Calculated properties

DFT-r2SCAN gives the (001) surface of MgTaN2 [I41/amd, #141] a surface energy per unit area of 1.34 J/m2. r²SCAN+D4 gives the (0001) surface of Hf3C2Te2 [R-3m] a surface energy per unit area of 0.15 J/m2. HSE06+D3 gives W4Sb(N2)(N3)23 [P1, #1] (no spin) a cell volume per atom of 14.9 Å3/atom. DFT-r2SCAN gives RaBaWO5 [C2/m, #12] a D_calc of 6.45 g/cc, a formation energy with respect to competing phases of 128 meV/atom and an E_coh of 5.99 eV/atom. DFT-r2SCAN gives Ca2Pb2YInTe6 [C2/m] a D_calc of 5.97 g/cc, a formation energy with respect to competing phases of 40 meV/atom and an E_coh of 3.66 eV/atom. DFT-HSE06 gives CsZr2(AsO4)3 [P213, #198] a computed lowest direct bandgap of 6.45 eV. DFT-r2SCAN predicts that the (001) surface of Zr19C16As4 [C2/m, #12] has a surface energy per unit area of 1.92 J/m2. DFT-r2SCAN gives Au3SbS3 [R3c, #161] a cell volume per atom of 22.9 Å3/atom. DFT-r2SCAN gives K4Pt3Bi2 [P-62m, #189] an incompressibility of 49 GPa. DFT-r2SCAN predicts that ErCuO2 [P63/mmc] has a self-trapped hole level depth of 0.96 eV and a hole self-trapping energy of 0.23 eV. HSEsol predicts that Cd15AlGe15BiAs32 [P1, #1] has a cell volume per atom of 25.0 Å3/atom. As measured, SnWO4 (β, cubic, P213) has a band gap of 2.6 eV. DFT-r2SCAN predicts that SnWO4 [Pnma, #62] has a computed lowest direct bandgap of 3.29 eV.